Simulation summary

formula; symmetry; system; method; remark; energy of formation [eV/atom]
BaV2F12; P1; atomically thin sheet, 1-layer-thick film; PET-MAD-S 1.6+D3(BJ) (machine-learned potential); -; -3.25
Ca3Zn2Ge4; C2/m; -; PBEsol; -; -0.53
Co8Fe4Si3Ge; P4/mmm; -; PET-OMat-S (machine-learned potential); doubtful: it relaxed to a cell whose proportions differ from the given one's by over 8%; -0.27
YAl; Pm-3m; -; r2SCAN; -; -0.46
V9Te8; P1; -; r2SCAN; doubtful: it includes the strain energy of another functional's geometry; -0.37
Ba2CdP2; Cmc21; -; BLYP; doubtful: it includes the strain energy of another functional's geometry; -1.06
Fe2SN3; Pm; -; MS1; doubtful: it includes the strain energy of another functional's geometry; 0.16
Y3RhPd2Sn3; P-62m; -; LDA; doubtful: it includes the strain energy of another functional's geometry; -0.99
Lu3Sc3Al2N; Fmm2; -; HSE06; -; -0.66
HfTi2Fe3Rh3Ga3; Imm2; -; OFR2; doubtful: it includes the strain energy of another functional's geometry; -0.64
RbAuO; I4/mmm; -; HSE06; -; -0.80
FrNaH2; P4/nmm; -; HSE06; -; -0.16
ordered Hf0.5Zr0.5SSe; P21/m; atomically thin sheet, 1-layer-thick film; PET-OMat-S+D3(BJ) (machine-learned potential); -; -1.41
Pb2CN2BrCl; Cm; -; r2SCAN; -; -0.59
Ag2IrBr6; R-3; -; rVV10; -; -0.56
NiAlNO; P4/nmm; -; PBEsol; -; -1.23
WMo2Ge6; Fmmm; -; r2SCAN-L; doubtful: it includes the strain energy of another functional's geometry; 0.04
TaTi3Mo2Pt2; I4mm; -; r2SCAN; -; -0.61
In6P2As3Sb; P2/m; -; r2SCAN; -; -0.10
ordered Ba0.5Sr0.25Ca0.25O; P4/mmm; -; HSE06; doubtful: two programs disagree under PBEsol; -2.64
Hf2Pt2S3Se5; Cm; sheet, 1 layer; LDA; doubtful: it includes the strain energy of another functional's geometry; -0.81
ordered Ni2Cu2Al0.5In2.5; Amm2; -; r2SCAN+rVV10; doubtful: it includes the strain energy of another functional's geometry; -0.07
Ti13Ni2; P-1; -; r2SCAN; -; -0.09
SnPb2Cd2S5; Cm; -; PET-MAD-S 1.6+D3(BJ) (machine-learned potential); -; -0.70
ZrTa3W8; P3m1; -; PBEsol; -; 0.05
ordered InAs0.2Sb0.8; R-3m; -; HSE06; doubtful: it includes the strain energy of another functional's geometry; -0.01
Mo2S3Te; P2/m; -; rVV10; -; -0.75
ordered TiMoSe3.5Te0.5; Pm; -; r2SCAN; doubtful: it includes the strain energy of another functional's geometry; -0.80
CrAu8; I4/mmm; -; r2SCAN; -; -0.04
MoNi2Si3; R3m; -; HSE06; doubtful: it includes the strain energy of another functional's geometry; -0.21
Rb2VCl4Br2; I4/mmm; -; r2SCAN+D3(BJ)-ATM; -; -1.82
LaPdGa; P-6m2; -; r2SCAN; -; -0.87